Computed values

Task: estimate the RPBE result for W_6 on clean TiN(100) (unreacted with the surface) (remark: the same calculation in r2SCAN+rVV10 missed its lab check; a larger cell may hold a lower, longer shape).
Answer: energy of the heaped or upright form less the flat-lying form -0.39 eV

Q: What does r²SCAN+rVV10 give for monolayer WS2 with an adsorbed Rh_2 cluster (unreacted with the surface) (remark: this method missed its lab check)?
A: The energy of the heaped or upright form less the flat-lying form is 1.51 eV.

Task: estimate the RPBE result for Ir_4 on clean NiAl(110) (unreacted with the surface) (remark: the same calculation in r2SCAN+rVV10 missed its lab check; a larger cell may hold a lower, longer shape; rests on an intact structure that is metastable against reacting with the surface).
Answer: energy of the heaped or upright form less the flat-lying form 0.97 eV

Q: What does r²SCAN+rVV10 give for a 6-atom Mo cluster on bare α-Al2O3(0001) (unreacted with the surface) (remark: this method missed its lab check; the flat form isn't level)?
A: The energy of the heaped or upright form less the flat-lying form is -0.12 eV.